Computed values

Task: estimate the HSE06 hybrid DFT result for Bi2Cs4SnTe2Zn in Pccm.
Answer: total magnetic moment per atom 0.00 μB per atom

Task: estimate the r2SCAN meta-GGA result for GaGePt3SiTi3 in Cm.
Answer: total magnetic moment per atom 0.00 μB per atom

Task: estimate the DFT (PBEsol) result for Ta2Si in I4/mcm.
Answer: total magnetic moment per atom 0.00 μB per atom

Q: What does r2SCAN meta-GGA give for LaNb2B6 in Immm?
A: The total magnetic moment per atom is 0.00 μB per atom.

Task: estimate the DFT (PBEsol) result for Ag4Sn3 in R-3m.
Answer: total magnetic moment per atom 0.00 μB per atom

Q: What does r2SCAN meta-GGA give for Ir2MgO4 in Fd-3m?
A: The total magnetic moment per atom is 0.00 μB per atom.

Task: estimate the r2SCAN meta-GGA result for AlS in P-3m1.
Answer: total magnetic moment per atom 0.00 μB per atom

Task: estimate the r2SCAN meta-GGA result for CsRb3Ir4Ta4O24 in C2.
Answer: total magnetic moment per atom 0.00 μB per atom